Simulation summary

r2SCAN+rVV10 predicts that C9H11BBrF4FeO2Sb (space group P-1) has a mean net atomic charge of Br from Bader analysis of -0.49 e and a mean net atomic charge of F from Bader analysis of -0.87 e. r²SCAN gives Ti4C2PS (space group P-6m2) a shortest Ti–C distance of 2.16 Å, a shortest Ti–P distance of 2.51 Å and a shortest Ti–S distance of 2.51 Å.